Computed values

Compound	Space group	Case	Method	Calculated VBM–CBM gap [eV]	experiment
Br4CdHg	P-4m2, No. 115	+1.5% biaxial strain in the (001) plane	DFT (LDA)	1.46	-
cesium thallium trichloride (CsTlCl3)	Fm-3m, No. 225	-	rSCAN	1.23	CsTlCl3 (double perovskite): band gap 2.5 eV (indirect)
Al2AsO8P	I-4, No. 82	+1.2% biaxial strain in the (001) plane	DFT-PBE	4.72	-
HfO2	P42/nmc	-	DFT-HSE06	6.32	HfO2 (phase not stated): band gap 5.55 eV
rock-salt NaCl	Fm-3m	-	GW (G0W0 from PBE)	8.18	band gap 8.8 eV (single crystal, approximate, from Wannier-Mott exciton series limit)
zinc-blende AlP	F-43m	-2.4% biaxial strain in the (110) plane	DFT-HSE06	1.98	unstrained AlP (F-43m): band gap 2.52 eV (0 K, indirect)
O6Pb2SnTi	Pmm2, No. 25	-	WC	2.12	-
MgO2Zn	P-4m2, No. 115	+4.5% shear strain between [100] and [001]	GW (G0W0 from PBE)	3.51	Mg0.5Zn0.5O (alloy): band gap 4.5 eV (film, metastable solid solution)
GeSi5	I-4m2, No. 119	-	PBE0@PBE	1.68	-
SnSc2Te4	I-4m2	-	DFT-PBEsol	0.17	-
Ge2Ru3SiTa3	P-6, No. 174	-	LDA (VWN)	0.00	-
C3GeSi3Sn	P3m1, No. 156	+0.8% uniaxial strain along [11-20]	PBE+D3(BJ)	0.00	-